DFT results

crystal  space group  system  method  remark  magnetic moment [μB per atom]
FePd3Cu  Cmcm  (001) surface, 5.8 Å film  LDA  -  0.85
Co3Ag2Cu2  I4mm  (100) surface, 6.6 Å film  HISS  -  0.83
Fe2CrMn  Immm  -  GAM  doubtful  1.35
ErTiGe(001) surface  P4/nmm  7.6 Å thick  r2SCAN  -  1.14
CoPt2Pd2  I4/mmm  (110) surface, 5.7 Å film  PBEsol  -  0.65
Cs2K2OsO4  C2/m  -  r2SCAN  -  0.22
TiCoAl  P-62m  -  PBEsol  -  0.02
TiTa4Mn5(110) surface  P4/mmm  8.5 Å thick  PBEsol  -  0.30